HSE06 run on CaNiPdGeSi (space group P4/nmm), 1 + 1 superlattice finished: heat of formation = -0.68 eV/atom
SevenNet-0 (machine-learned potential) run on Ca2PN3 (space group Cmc21) finished: heat of formation = -1.12 eV/atom
RPA@PBEsol run on FeNi2 (space group P-3m1) (remark: doubtful: it includes the strain energy of another functional's geometry) finished: heat of formation = -0.01 eV/atom
AM05 run on Sc₄Ag₂MgCu (space group Amm2), superlattice period 1 + 1 (remark: doubtful: it includes the strain energy of another functional's geometry) finished: heat of formation = -0.17 eV/atom
rev-vdW-DF2 run on ordered Sn₀.₅Ge₀.₅Te, sheet finished: heat of formation = -0.04 eV/atom
PBEsol run on SnPbSb₂O₄ICl (space group Amm2), superlattice period 1 + 1 (remark: doubtful: it relaxed to a cell whose proportions differ from the given one's by over 8%) finished: heat of formation = -1.24 eV/atom
r2SCAN+SOC run on Ti₄IrCu (space group P4/mmm) finished: heat of formation = -0.44 eV/atom
mBEEF run on ordered YTa₀.₅Nb₀.₅O₄ (space group I-4), superlattice period 1 + 1 (remark: doubtful: it includes the strain energy of another functional's geometry) finished: heat of formation = -3.53 eV/atom
LDA run on Fe₃Co₃Ni₂ (space group P2/c), superlattice period 2 + 2 (remark: doubtful: it includes the strain energy of another functional's geometry) finished: heat of formation = 0.03 eV/atom
LDA run on Ti₃In (space group Pmmn) (remark: doubtful: it includes the strain energy of another functional's geometry) finished: heat of formation = -0.16 eV/atom
r2SCAN+rVV10 run on Ca₄CdPb₂ (space group R-3m) (remark: doubtful: it includes the strain energy of another functional's geometry) finished: heat of formation = -0.58 eV/atom
r²SCAN run on RhPt2AlGa (space group Cmmm), 2 + 2 superlattice finished: heat of formation = -0.78 eV/atom
optB88-vdW run on Zr₂CoNiGe₂ (space group Pmc2₁), superlattice period 1 + 1 (remark: doubtful: it includes the strain energy of another functional's geometry) finished: heat of formation = -0.74 eV/atom
r²SCAN run on ordered Hf₀.₅Ti₀.₅Ag (space group P2₁/m), superlattice period 2 + 2 finished: heat of formation = -0.05 eV/atom
r²SCAN run on AgPtB (space group P-6m2), superlattice period 2 + 2 finished: heat of formation = 0.28 eV/atom
PET-OMat-S (machine-learned potential) run on Hf₄RuRh₃ (space group Amm2) finished: heat of formation = -0.85 eV/atom